Simulation summary

r2SCAN+rVV10 predicts that Pd5BiSe2 (space group #139) has an elastic shear modulus of 19.4 GPa, a Young's modulus E of 51.5 GPa, a Poisson ratio (ν) of 0.32, a mass density of 9.88 g/cm³, a bulk modulus under hydrostatic loading of 47.2 GPa and a universal anisotropy of 0.97.